Within optB88-vdW//r2SCAN+rVV10, bis(ethylcyclopentadienyl)ruthenium adsorbed on a full inhibitor layer of 1,3-dimethylimidazol-2-ylidene (bound by IMe + H* → C5H9N2*; 0.7 per nm²) on methylated amorphous SiO2 (a model of SiOCH), with 2.8 Si-CH3 and 1.4 OH per nm² (1.45 nm² cell) (remark: not checked against measurements; one patch of a glass that a learned potential made; the slab may have a lower form) is found to have a molecular adsorption energy, E(surface + molecule) − E(surface) − E(molecule) of -1.15 eV.

Tetrakis(dimethylamido)hafnium adsorbed on a full inhibitor layer of ethanol (bound by EtOH → C2H5O* + ½ H2; 5.9 per nm²) on bare Mo(110) (1.54 nm² cell) was studied in rev-vdW-DF2//r2SCAN+rVV10 (remark: not checked against measurements), where its molecular adsorption energy, E(surface + molecule) − E(surface) − E(molecule) equals -0.56 eV.

Tricarbonyl(trimethylenemethane)ruthenium adsorbed on a full inhibitor layer of bis(dimethylamino)dimethylsilane (bound by SiMe2(NMe2)2 + H* → SiC4H12N* + C2H7N; 1.7 per nm²), less one molecule per cell, on amorphous HfO₂ surface with an OH density of 6.7 nm⁻² (1.19 nm² cell) was studied in r2SCAN+rVV10 (remark: not checked against measurements; one patch of a glass that a learned potential made), where its molecular adsorption energy, E(surface + molecule) − E(surface) − E(molecule) equals -0.92 eV.

Bis(tert-butylimido)bis(dimethylamido)molybdenum adsorbed on a full inhibitor layer of (dimethylamino)trimethylsilane (bound by SiMe3(NMe2) + H* → SiC3H9* + C2H7N; 2.7 per nm²) on amorphous Al₂O₃ surface with an OH density of 7.2 nm⁻² (1.11 nm² cell) was studied in optB88-vdW//r2SCAN+rVV10 (remark: not checked against measurements; crowded by its periodic images; one patch of a glass that a learned potential made; the slab has a lower form), where its molecular adsorption energy, E(surface + molecule) − E(surface) − E(molecule) equals -1.29 eV.

Within rev-vdW-DF2//r2SCAN+rVV10, tetrakis(dimethylamido)hafnium adsorbed on a full inhibitor layer of trichloro(propyl)silane (bound by Si(nPr)Cl3 + H* → SiC3H7Cl2* + HCl; 2.6 per nm²), less one molecule per cell, on amorphous Si₃N₄ with 4.3×10¹⁴ cm⁻² NH₂ and 4.3×10¹⁴ cm⁻² NH (1.16 nm² cell) (remark: not checked against measurements; a better pose may have been missed; one patch of a glass that a learned potential made; the slab has a lower form) is found to have a molecular adsorption energy, E(surface + molecule) − E(surface) − E(molecule) of -0.56 eV.

Within rev-vdW-DF2//r2SCAN+rVV10, MoO2Cl2 adsorbed on a full inhibitor layer of butylphosphonic acid (bound by BuPO3H2 + OH* → PC4H10O3* + H2O; 4.7 per nm²) on amorphous Ta₂O₅ surface with an OH density of 4.7 nm⁻² (1.27 nm² cell) (remark: not checked against measurements; one patch of a glass that a learned potential made; the slab has a lower form) is found to have a molecular adsorption energy, E(surface + molecule) − E(surface) − E(molecule) of -0.40 eV.

Within optB88-vdW//r2SCAN+rVV10, Hf(NO3)4 adsorbed on a full inhibitor layer of acetic acid (bound by AcOH → C2H3O2* + ½ H2; 7.4 per nm²) on clean (110) facet of W (1.48 nm² cell) (remark: not checked against measurements; the adsorbed precursor is ionized, so this holds only at about one per cell) is found to have a molecular adsorption energy, E(surface + molecule) − E(surface) − E(molecule) of -1.13 eV.

Phenol adsorbed on clean (0001) facet of Ru (1.01 nm² cell) was studied in rev-vdW-DF2//r2SCAN+rVV10 (remark: this method missed its lab check on desorption), where its molecular adsorption energy, E(surface + molecule) − E(surface) − E(molecule) equals -2.48 eV.

Within r2SCAN+rVV10, H2O adsorbed on a full inhibitor layer of 3-hexyne (bound by hexyne + H* → C6H11*; 3.0 per nm²) on hydroxylated ZrO₂(1̄11) in the monoclinic phase, with 4.5 bridging OH/nm² (1.33 nm² cell) (remark: this method missed its lab check on layers' densities and losses) is found to have a molecular adsorption energy, E(surface + molecule) − E(surface) − E(molecule) of -1.25 eV.

Tetrakis(dimethylamido)zirconium adsorbed on a full inhibitor layer of butanethiol (bound by BuSH → C4H9S* + ½ H2; 6.1 per nm²), less one molecule per cell, on clean (111) facet of Cu (1.48 nm² cell) was studied in optB88-vdW//r2SCAN+rVV10 (remark: not checked against measurements), where its molecular adsorption energy, E(surface + molecule) − E(surface) − E(molecule) equals -0.91 eV.

Bis(tert-butylimido)bis(dimethylamido)molybdenum adsorbed on a full inhibitor layer of bis(dimethylamino)dimethylsilane (bound by SiMe2(NMe2)2 → SiC4H12N* + C2H6N*; 1.1 per nm²) on bare TiN(100) (1.78 nm² cell) was studied in rev-vdW-DF2//r2SCAN+rVV10 (remark: not checked against measurements), where its molecular adsorption energy, E(surface + molecule) − E(surface) − E(molecule) equals -0.71 eV.

HfCl4 adsorbed on a full inhibitor layer of acetylacetone (enol) (bound by Hacac → C5H7O2* + H*; 2.6 per nm²) on bare C54 TiSi₂(001) surface (1.57 nm² cell) was studied in rev-vdW-DF2//r2SCAN+rVV10 (remark: not checked against measurements; the slab has a lower form), where its molecular adsorption energy, E(surface + molecule) − E(surface) − E(molecule) equals -0.36 eV.